Calculated properties

Within PBEsol ΔSCF on r2SCAN+rVV10 geometries, a surface O atom (bonded to 2 Si, and to Al of the adsorbate; 0.6 Å below the adsorbate-free surface's top heavy atom) beside intact adsorbed AlCl3 on amorphous SiO2 with 4.1 F per nm² (coverage 0.69 per nm²) (remark: its lab check passed, but had no case like this; one small patch, and a learned potential made the glass; the surface is metastable, as it has a lower form) is found to have a binding energy E_b of the oxygen 1s level with respect to the vacuum level of the surface without adsorbates (calibrated to one measured line) of 539.86 eV and a XPS chemical shift of O 1s from the substrate component of 1.09 eV. A B substitutional on In in wurtzite InN in P63mc (1E20 defects/cm3, defect charge +1 e, 1 unpaired e⁻, B relaxed away from the ideal site, free-carrier scattering not included) was studied in PBEsol (partly with r2SCAN force constants) + T-matrix and Boltzmann transport (remark: the same calculation in r2SCAN missed its lab check on dopants that give free carriers; leaves out scattering by the defect's spin or reorientation; from a small supercell, whose images affect the defect strongly; the host's gap nearly or wholly closes in this functional; sensitive to a small gap between the defect's levels), where its mean phonon-defect scattering rate τ⁻¹ at 0.5 THz from the mass perturbation V_M alone equals 0.017 ns⁻¹, its mean phonon-defect scattering rate τ⁻¹ at 1 THz from the mass perturbation V_M alone equals 0.25 ns⁻¹, its mean phonon-defect scattering rate τ⁻¹ at 1.5 THz from the mass perturbation V_M alone equals 1.1 ns⁻¹, its mean phonon-defect scattering rate τ⁻¹ at 2 THz from the mass perturbation V_M alone equals 3.2 ns⁻¹, its mean phonon-defect scattering rate τ⁻¹ at 3 THz from the mass perturbation V_M alone equals 23 ns⁻¹ and its mean phonon-defect scattering rate τ⁻¹ at 4 THz from the mass perturbation V_M alone equals 54 ns⁻¹. A Ta atom (in C8H24N4Ta; bonded to 4 N, and to 2 O of the surface) of the adsorbed product of the step O-H* + Ta(NMe2)5 → O-Ta(NMe2)4* + HNMe2 on amorphous HfO2 with 6.7 OH groups/nm² (adsorbed at a surface density of 0.84 × 10¹⁴ per cm²) was studied in r2SCAN ΔSCF on r2SCAN+rVV10 geometries (remark: its lab check passed, but had no case like this; one small patch, and a learned potential made the glass; its calibration, in a metal, may not carry over; the product may have lower forms; less sure for a transition metal in a compound), where its binding energy E_b of the tantalum 4f7/2 level with respect to the vacuum level of the surface without adsorbates (calibrated to one measured line) equals 29.81 eV. WCl6* dissociation to WCl5* + Cl* on the (112) face of Si-terminated tetragonal WSi2 carrying 4.8 CH3 per nm² (lateral cell area: 1.24 nm²) was studied in optB88-vdW//rev-vdW-DF2 (remark: the same calculation in rev-vdW-DF2 missed its lab check on clean surfaces' barriers; the barrier may be too high, as the path starts above the reactants' lowest state; the layer rearranges into a higher form than its reference, and a lower one may exist; any barrier to entering the layer is left out), where its E_a,app (from the gas-phase reactant) equals -0.53 eV. Mn on Ti's site in tetragonal SrTiO3 in I4/mcm (charge -1, spin 2, about C1 symmetry, nucleus: Ti with 6 O at 1.80 to 2.05 Å, 3.89 Å from the atom with the most spin) was studied in DFT-HSE06 (remark: some of the distortion may be the host's own), where its ∫(ρ↑ − ρ↓) dV over the atom's Voronoi cell equals 0.023 electrons, its local s-channel spin population (PAW-sphere projection) equals 0.001 electrons, its p contribution to the site's PAW-sphere spin magnetisation equals 0.001 electrons and its d-orbital spin population in the atom's PAW sphere equals 0.024 electrons. Within LAK on r2SCAN geometries, an In atom (bonded to 6 O at 2.09 to 2.36 Å) in amorphous InZnO_x (In/Zn = 2/1) (quenched structure 5, no defects) (remark: such values missed their lab check, which had only other elements; a learned potential made the glass) is found to have a C_Q (e²qQ/h) of ¹¹⁵In of 200 MHz. the initial complex formed between CoH(PF3)3 and SiH2Cl2 in the gas phase before the oxidative-addition step that yields CoH2(SiHCl2)(PF3)3 (spin-zero state) was studied in r2SCAN-D4//ωB97X-D3(BJ) (remark: not checked against measurements), where its ΔH(298 K) relative to separated reactants equals -65.4 kJ/mol. Within r2SCAN+rVV10, an N atom (in C12H33N4Zr; bonded to 2 C and Zr; one of 3 alike) of reacted Zr(NEtMe)4 (turned into C12H33N4Zr (with H from the slab, on O)) on β-Si3N4(0001) with 6.0 OH and 6.0 NH per nm² (coverage 0.67 per nm²) (remark: the surface is metastable, as it has a lower form; other products may be lower) is found to have a shortest N–C bond length of 1.44 angstrom, a longest N–C bond length of 1.45 angstrom, a N-Zr bond distance of 2.04 angstrom and a Δz above the uppermost heavy atom of the adsorbate-free surface of 2.5 angstrom. The reaction Al-N + CH3OH → Al-OCH3 + H-N of one molecule with one Al-N bond in AlN in the amorphous state (at one 1.9 Å bond picked for a low transition state, with the attacked Al bonded to 4 N, and the leaving N to 5 Al at angles of 85°, 96°, 104° and 133° to the bond, with the molecule beside it, before it reacts) was studied in r2SCAN+rVV10 (remark: a learned potential made the glass; other bonds change too), where its leaving-group distance d(Al–N_lg) at the attacked Al equals 2.02 angstrom, its d(Al–O) between the attacked atom and the O from the molecule equals 2.46 angstrom, its distance d(O–H) between the molecule's O and the H being transferred equals 1.08 angstrom and its distance between the leaving N and the transferred H equals 1.43 angstrom. Within r2SCAN+rVV10 on r2SCAN geometries, an excess V atom in non-crystalline Si3N4 (charge +2, Fermi level at the gap centre, ⟨lowest-energy site⟩ averaged over the simulation cells) (remark: not checked against measurements; a learned potential made the glass; the guest binds to a flaw of the glass in some cells) is found to have a solution energy relative to bulk V of 0.79 eV and a dissolution energy with respect to a free V atom of -4.13 eV. Within RPBE, Mg diffusion in bulk hcp Ru (remark: the same calculation in r2SCAN missed its lab check) is found to have an Arrhenius activation energy for diffusion, including any point-defect formation term of 4.54 eV. Within LAK, In4NiCa in Cmcm (remark: not checked against measurements) is found to have a ρλ along the a axis at constant λ of 12.2 ×10⁻¹⁶ Ω m², a resistivity–mean free path product for transport along b, constant-λ approximation of 23.8 ×10⁻¹⁶ Ω m², a product of bulk resistivity and electron mean free path for current along c, with constant mean free path of 16.8 ×10⁻¹⁶ Ω m² and a product of bulk resistivity and electron mean free path, averaged over current directions, with constant mean free path of 16.3 ×10⁻¹⁶ Ω m². Within optB86b-vdW on r2SCAN geometries, vacancy-mediated migration of Pt in TaTiN2 in I41/amd (ordered alloy, substitutional on the N site, paired with a N vacancy) (remark: the same calculation in r2SCAN missed its lab check; diffusion in real samples may be far faster) is found to have an activation energy for diffusion including the vacancy formation energy relative to N2 of 4.77 eV. Within ωB97X-D3(BJ), the gas-phase oxidative addition Cu(acac) + H2O → CuH(acac)(OH) (acac: acetylacetonate) is found to have an entropy change from separated reactants to the transition state on the singlet potential energy surface at 298 K and 1 bar of -142.2 J/(mol K) and a ΔZPVE from the separated reactants to the singlet TS of -1.7 kJ/mol. The 13 O atoms (those within 4 Å of the defect) at an O vacancy holding one H (charge +1; as H on metal; the missing O was bonded to 1 In and 3 Zn; nearest metals Zn at 1.8 Å, Zn at 2.0 Å, In at 2.4 Å, Zn at 2.5 Å and Zn at 3.0 Å) in amorphous InZnO_x (In/Zn = 1/3) was studied in DFT-r2SCAN (remark: not checked against measurements; a learned potential made the glass; without the cell's charged background, about 0.2 eV higher per unit of positive charge), where its average defect-induced change in the initial-state O 1s binding energy of the same atoms equals 0.17 eV. Within optB88-vdW//rev-vdW-DF2, the reaction CHCHCHCHC* → CHCHCH* + CHC* on Si-terminated Mo5Si3(110) (remark: not checked against measurements) is found to have a ΔE of reaction with adsorbates at infinite separation of 0.26 eV. the reaction Rh(CH2CHCH2)(CO)2* → Rh(CH2CHCH2)(CO)* + CO* on Rh(211) precovered with 1.9 CH2CHCH2 per nm² (1.07 nm² cell) was studied in harmonic transition-state theory on optB88-vdW//rev-vdW-DF2 (remark: the same calculation in rev-vdW-DF2 missed its lab check on clean surfaces' barriers; the layer rearranges into a higher form than its reference, and a lower one may exist; may be too fast, as any rise to the separated fragments isn't counted), where its log10(k_f/s⁻¹) at 200 °C equals 10.8, its log10(k_f/s⁻¹) at 300 °C equals 11.2, its log10(k_f/s⁻¹) at 400 °C equals 11.6 and its log10 of the reactive sticking probability at 300 °C, assuming no blocking by the layer equals 0.0. a Si vacancy near the interface of SiO2 on Si(001) (model 3) (4.9 Å into the Si from interface 1, at a site bonded to 4 Si) was studied in DFT-r2SCAN (remark: one site in one model; a metastable level in HSE06; a nearby site is lower; a lower state of another sort isn't counted; a broken-symmetry spin state; the same calculation in HSE06 missed its lab check), where its Fermi energy relative to the Si VBM at which charge states 0 and -2 are equally stable equals 0.52 eV. Substitutional Hf on the Pt site at the 1/2⟨110⟩ 60° dislocation in Pt in Fm-3m (b = 1/2⟨110⟩, line direction ⟨110⟩, slip plane (111), defect spacing of 8.3 Å along the line) was studied in RPBE on PBEsol geometries (remark: the same calculation in r2SCAN missed its lab check in other metals), where its defect–dislocation binding energy, positive for attraction equals 0.20 eV. Within r2SCAN-D4/SMD//B3LYP-D4 with no outer waters, the aqueous conversion of [Co(C3H4N2)(H2O)5]³⁺ (octahedral, singlet, ligand bound by 1 ring N, protonated at ring N) to [Co(C3H4N2)(H2O)5]³⁺ (octahedral, quintet, ligand bound by 1 ring N, protonated at ring N) (ligand, in any protonation state: imidazole) (remark: not checked against measurements; a species may have a lower form) is found to have a change in standard Gibbs free energy at 25 °C of 38.0 kJ/mol. Within r2SCAN+rVV10, zinc-blende-type ZnO alloyed with Mn at a cation fraction of 33.3% (fully relaxed, single Zn32Mn16O48 SQS) (remark: an electronic state is unsure) is found to have a crystal volume per cation-sublattice site of 24.33 Å3 and a net cell spin moment with initial moments aligned parallel of 80 μB. An O atom (bonded to 2 In and 1 Zn; 3.17 Å from the defect) at interstitial H (charge -1; as a hydroxyl; nearest metals Zn at 2.5 Å, Zn at 2.7 Å, In at 2.8 Å, In at 2.8 Å and In at 2.9 Å) in amorphous InZnO_x (In/Zn = 5/1) was studied in LAK on r2SCAN geometries (remark: such values missed their lab check; a learned potential made the glass; it may ionize in a larger cell; metals trap two of the electrons, and in HSE06 such forms are almost never as stable as charge +1), where its ¹⁷O quadrupole coupling C_Q (eQV_zz/h) equals 3.31 MHz. An O atom (bonded to 1 In and 2 Ga; 3.78 Å from the defect) at an O vacancy (charge 0; the missing O was bonded to 1 In, 1 Ga and 1 Zn; nearest metals Zn at 1.6 Å, Ga at 1.6 Å, In at 2.2 Å, Ga at 3.2 Å and Ga at 3.7 Å) in amorphous indium gallium zinc oxide with an atomic ratio of In:Ga:Zn = 3:2:1 was studied in LAK on r2SCAN geometries (remark: such values missed their lab check; a learned potential made the glass), where its ¹⁷O quadrupole coupling C_Q (eQV_zz/h) equals 4.99 MHz. An O atom (bonded to 2 In and 1 Ga; 2.67 Å from the defect) at an O vacancy with one H 3.6 Å away (charge -1; as H on metal; the missing O was bonded to 3 In and 1 Ga; the metals nearest to the vacant site are Ga at 1.3 Å, In at 1.7 Å, In at 2.6 Å, In at 2.6 Å and In at 3.7 Å) in amorphous In-Ga oxide (In:Ga = 3:1) was studied in DFT-r2SCAN (remark: not checked against measurements; a learned potential made the glass; metals trap two of the electrons, and in HSE06 such forms are almost never as stable as charge +1; without the cell's charged background, about 0.2 eV higher per unit of positive charge; with the core hole its sign may differ), where its O 1s binding energy shift in the initial-state approximation, relative to the O mean in the pristine film equals 0.10 eV and its initial-state ΔBE(O 1s) vs. the same atom without the defect equals 0.11 eV.